Simulation summary

* Li3VSe4 (I-42m), interstitial Ag: r2SCAN+rVV10 (remark: with one Li atom pushed out of its site) ΔV on adding one Ag atom 14.4 Å3
* Li₂CdSnTe₄ (Pmn2₁, No. 31), Agᵢ: r2SCAN+rVV10 (remark: with one Li atom pushed out of its site) ΔV on adding one Ag atom 17.3 Å3